Simulation summary

O on the N site at the 180° domain boundary on the (10-10) plane in wurtzite AlN, zigzag IDB* under +2% biaxial strain normal to the polar axis, one defect in charge state +1 per 93 Å² of boundary | LDA on r²SCAN+rVV10 geometries (remark: not checked against measurements; uncorrected for its images' field, which can attract the wall) | E_bind (defect–wall, positive when attractive) 0.114 eV | defect energy offset between the two domains, magnitude 0.000 eV
product complex of the gas-phase protolysis Ru(C2H5)Cp(CO)2 + N2H4 → Ru(NH2NH)(C2H5)(CO)2 + CpH, total electron spin 0 | ωB97M-V//ωB97X-D3(BJ) (remark: not checked against measurements) | relative enthalpy at 298 K (vs. separated reactants) 71.7 kJ mol⁻¹
the aqueous cleavage of the Si-O bond of Si(CH3)2(OH)-OSi(OH)3 (a cluster model of a low-k organosilicate) by HF, 3 further explicit waters, etchant at 1 mol/L, associative path | ωB97M-V/C-PCM//B3LYP-D4 (remark: this method missed its lab check; the change with temperature is unreliable) | base-10 logarithm of the per-bond Eyring rate in s⁻¹ at 80 °C and an etchant concentration of 1 mol L⁻¹ -2.6
an isolated pair of neutral Li and Bi atoms, lowest electronic state found, relative to the separate atoms | scalar-relativistic PBE0 (remark: not checked against measurements; lacks spin-orbit coupling, which matters here) | two-body interaction energy at 0.7 Å separation 163.1 eV | two-body interaction energy at 0.8 Å separation 103.0 eV | two-body interaction energy at 0.9 Å separation 65.95 eV | two-body interaction energy at 1 Å separation 43.11 eV | two-body interaction energy at 1.1 Å separation 28.79 eV | two-body interaction energy at 1.2 Å separation 19.60 eV
gaseous SeHEt⁻, doublet, in loosely held pieces, anion of: ethylhydridoselenium | ωB97X-D3(BJ) (remark: the ion is at best metastable) | closest Se-H distance 1.470 Å
wurtzite GaN doped with 41.7% Sc on the cation sites, fully relaxed Ga28Sc20N48 supercell, one special quasi-random structure | HSE06 on r²SCAN+rVV10 geometries (remark: this method missed its lab check) | calculated bandgap (counting any defect levels) 3.82 eV
Mo(110) with 3.6 Br/nm² on the terrace, etch step *MoBr + *Br → MoBr2(g) (the Mo is an adatom, and takes Br from the terrace), 1.12 nm² slab cell | RPBE//r²SCAN+rVV10 (remark: not checked against measurements; the open-shell product is less sure) | overall barrier including desorption (largest rise from any state to a later one) 4.60 eV
indium gallium oxide (amorphous, 3 In per 1 Ga), O atom (bonded to 2 In and 1 Ga; to 3 In and 1 Ga without the defect; 3.85 Å from the defect) at interstitial H (charge +1; as a hydroxyl; nearest metals In at 2.5 Å, In at 2.7 Å, In at 2.7 Å, In at 2.9 Å and In at 3.0 Å) | r2SCAN (remark: not checked against measurements; a learned potential made the glass; includes a lasting rearrangement of the glass; without the cell's charged background, about 0.2 eV higher per unit of positive charge; with the core hole its sign may differ) | O 1s XPS binding energy shift (initial-state approximation) referenced to the mean of all O sites in the defect-free film -0.07 eV | ΔE_B(O 1s, initial state) with respect to the same site in the defect-free cell -0.58 eV
native oxide of Co metal (wurtzite CoO(0001) model, 5.7 bridging OH groups per nm²), reaction [C6H6N]* + Hf(NMe2)4 → NMe2* + [C6H6N]Hf(NMe2)3 (Hf(NMe2)4 = tetrakis(dimethylamido)hafnium) at a full inhibitor layer of aniline (bound by aniline + OH* → C6H6N* + H2O; 3.6 per nm²), less one molecule per cell,, 1.40 nm² supercell, gas pressure 10 Pa | transition-state theory on optB88-vdW//r²SCAN+rVV10 (remark: not checked against measurements; a higher saddle may lie on the way; from a constrained structure, not a true saddle; in the adsorbed product the ligand only bridges to the surface; the products lie above the transition state; the top may be a constrained point on the way into the layer; this method nearly closes the oxide's gap; with estimated vibrations) | log10(k_rev/s⁻¹) at 250 °C 9.1
niobium phosphide (NbP) (I41md, #109), suspended (112)-oriented film, 0.66 nm in thickness,, asymmetric slab of 6 atomic layers, Nb-terminated top surface | PBEsol on rescaled r²SCAN geometries (remark: functionals differ widely on its moments) | max. site magnetic moment 0.00 μ_B
α-cristobalite SiO2(101) surface with a single-silanol density of 4.9 nm⁻², reaction O-Mo(NMe2)3* + H2O → O-Mo(NMe2)2(OH)* + HNMe2 (co-reactant's ligand exchange; following O-H* + Mo(NMe2)4 → O-Mo(NMe2)3* + HNMe2; the grafted Mo is bonded to one O of the surface), in-plane supercell area 1.63 nm² | rev-vdW-DF2//r²SCAN+rVV10 (remark: r2SCAN+rVV10 missed its lab check on barriers; a lower path may exist) | activation energy from the adsorbed state 0.31 eV | transition-state energy relative to the separated reactants -0.30 eV
NiSi (Pnma), Rh on Si's site | r2SCAN (remark: not checked against measurements) | defect formation energy relative to the lowest-energy Rh site at the Ni-rich limit where a native defect becomes spontaneous 1.02 eV | defect formation energy relative to the lowest-energy Rh site at the Si-rich limit where a native defect becomes spontaneous 5.23 eV | relative formation energy of Rh (most stable site = 0) at chemical potentials midway between the two limits 3.12 eV
amorphous InGaZnO4 (a-InGaZnO4), Zn atom (bonded to 5 O; to 4 O without the defect; 3.75 Å from the defect) at an O vacancy holding one H (charge +1; as H on metal; the missing O was bonded to 2 In and 2 Zn; nearest metals In at 2.0 Å, Zn at 2.2 Å, Zn at 2.2 Å, In at 2.6 Å and Zn at 3.2 Å) | r2SCAN (remark: not checked against measurements; a learned potential made the glass; without the cell's charged background, about 0.2 eV higher per unit of positive charge; with the core hole its sign may differ) | Zn 1s XPS binding energy shift (initial-state approximation) referenced to the mean of all Zn sites in the defect-free film 0.19 eV | ΔE_B(Zn 1s, initial state) with respect to the same site in the defect-free cell 0.09 eV
HfF4 (100) surface, reaction HfCl3* + F* + SiCl4(g) → HfCl4* + SiFCl3(g) at a top Hf atom (originally bonded to 6 F), 1.52 nm² slab cell | r²SCAN+rVV10 (remark: not checked against measurements; a state may be metastable) | ΔE_rxn for the ligand-uptake step 0.29 eV
amorphous In-Ga-Zn oxide (In:Ga:Zn = 10:1:1), O atom (bonded to 3 In; 3.66 Å from the defect) at interstitial H (charge -1; as a hydroxyl; nearest metals In at 2.5 Å, In at 2.6 Å, In at 2.8 Å, In at 2.8 Å and Zn at 3.4 Å) | r2SCAN (remark: such values missed their lab check; a learned potential made the glass; it may ionize in a larger cell; metals trap two of the electrons, and in HSE06 such forms are almost never as stable as charge +1) | nuclear quadrupole coupling constant C_Q of ¹⁷O 4.75 MHz | η_Q 0.39
thermal ALD of Al3Ti on Al-terminated Al3Ti(110) from TiF4, then Al(CH3)3, then H2, doses: 10 Pa for 2 s then 100 Pa for 10 s then 100 Pa for 10 s, with 5 s purges | a mean-field microkinetic model on RPBE//rev-vdW-DF2 (worse than guessing on published processes) (remark: this model missed its lab check; saturation is unsure, as dense layers rebuild the surface; no growth of Al3Ti, with solid TiC favoured; that may be false, as this functional puts deposition too far uphill) | net GPC (Al, 200 °C) -0.20 atoms/nm² | net GPC (Ti, 200 °C) -0.066 atoms/nm²
YNi2B2 (C2/c, #15), r²SCAN geometry, b < c < a setting | PBEsol + Boltzmann transport with a constant mean free path (remark: not checked against measurements) | three-axis average of the transverse orbital MR at a field-mean free path product of 100 T nm 1.4 % | three-axis average of the transverse orbital MR at a field-mean free path product of 1000 T nm 44 % | orbital LMR at B × MFP = 100 T nm (mean of three axes) 0.68 % | orbital LMR at B × MFP = 1000 T nm (mean of three axes) 18 %
reaction CNH2* → NH2* + C* on N-terminated ε-TaN(10-11) | harmonic transition-state theory on rev-vdW-DF2 (remark: this method missed its lab check on barriers) | base-10 logarithm of the forward reaction rate constant in s⁻¹ at 200 °C 2.0 | base-10 logarithm of the forward reaction rate constant in s⁻¹ at 300 °C 4.0 | base-10 logarithm of the forward reaction rate constant in s⁻¹ at 400 °C 5.4 | log10 of the backward rate constant in site⁻¹ s⁻¹ at 300 °C and unit coverages -2.1
Si(111), with one H on each top Si atom, etch step (*Si)SiH3 → *SiH + SiH2(g) (SiH2 leaving), 1.15 nm² cell | r²SCAN+rVV10 (remark: a structure isn't fully relaxed) | ΔZPE of reaction with the products at infinite separation -0.15 eV
bare Rh(111), C atom (in C10H10Co2O4; bonded to C and 2 Co, and to 3 Rh of the surface) of reacted dicobalt hexacarbonyl tert-butylacetylene (split into C10H10Co2O4 (on Rh) and 2 × CO (on Rh)), coverage 1.01 per nm² | r²SCAN ΔSCF on r²SCAN+rVV10 geometries (remark: its lab check passed, but had no case like this; other products may be lower) | C 1s XPS peak position on a Fermi-referenced binding-energy scale calibrated with one measured line 283.98 eV
the reaction Mo(N(CH3)2)2* → Mo(N(CH3)2)* + N(CH3)2* on Si-terminated tetragonal MoSi2(112) | harmonic transition-state theory on RPBE//rev-vdW-DF2 (remark: no saddle was found on the path) | base-10 logarithm of the forward reaction rate constant in s⁻¹ at 200 °C 2.8 | base-10 logarithm of the forward reaction rate constant in s⁻¹ at 300 °C 4.7 | base-10 logarithm of the forward reaction rate constant in s⁻¹ at 400 °C 6.1 | log10 of the backward rate constant in site⁻¹ s⁻¹ at 300 °C and unit coverages 3.5
the gas-phase dissociative electron attachment e⁻ + AlMe(vinyl) → Al(vinyl) + CH3⁻ | PBE0-D3(BJ)//ωB97X-D3(BJ) (remark: not checked against measurements) | reaction threshold energy from thermochemistry at 0 K 2.03 eV
Cu2O(100) with a bridging OH density of 5.6 nm⁻², as a model of the native oxide on Cu, reaction Ru(tmm)(CO)3 → Ru(tmm)(CO)2* + CO (Ru(tmm)(CO)3 = tricarbonyl(trimethylenemethane)ruthenium) at a full inhibitor layer of aniline (bound by aniline + OH* → C6H6N* + H2O; 4.2 per nm²), less one molecule per cell,, 1.43 nm² supercell, gas pressure 10 Pa | transition-state theory on HSE06-D3(BJ)//r²SCAN+rVV10 (remark: not checked against measurements; from a constrained structure, not a true saddle; with estimated vibrations) | log10(net TOF / s⁻¹) at 150 °C, without competing reactions -22.2 | log10(net TOF / s⁻¹) at 250 °C, without competing reactions -18.2 | log10(net TOF / s⁻¹) at 350 °C, without competing reactions -15.5
(334)[1-10] STGB in β-Sn | r2SCAN (remark: this method missed its lab check; r2SCAN puts another bulk phase lower; a lower structure may exist; the boundary is a wide layer) | E_GB 0.268 J/m² | grain-boundary free volume per unit area 0.50 Å